YCuS2 [P3m1] (element: Cu) was studied in r2SCAN (remark: may include the filling of a band), where its binding energy of the loosest Cu atom equals 0.69 eV.